DFT results

compound & space group & theory & result \\
\hline
Cu2CdGeSeS3 & Cm & r2SCAN & κ_ph,a (300 K, r2SCAN BTE) 4.74 W/mK; phonon thermal conductivity along b at room temperature from r²SCAN Boltzmann transport calculations 4.43 W/mK; κ_ph ∥ c (300 K, BTE, r2SCAN) 3.90 W/mK; Λ at κ_cum/κ_L = 0.5 (r2SCAN phonon BTE, 300 K) 127.3 nm; isotopically pure average lattice thermal conductivity at room temperature (r2SCAN, BTE) 4.20 W/mK; relative weight of four-phonon processes in the scattering of heat-conducting phonons at room temperature (r2SCAN Boltzmann transport) 15.7 % \\
AlSe (aluminum monoselenide) & R3m, rhombohedral & r2SCAN+D4 & κ_ph,a (300 K, r2SCAN BTE) 36.76 W/mK; phonon thermal conductivity along b at room temperature from r²SCAN Boltzmann transport calculations 36.76 W/mK; κ_ph ∥ c (300 K, BTE, r2SCAN) 1.73 W/mK; relative weight of four-phonon processes in the scattering of heat-conducting phonons at room temperature (r2SCAN Boltzmann transport) 10.2 %; Λ at κ_cum/κ_L = 0.5 (r2SCAN phonon BTE, 300 K) 102.5 nm; isotopically pure average lattice thermal conductivity at room temperature (r2SCAN, BTE) 28.45 W/mK \\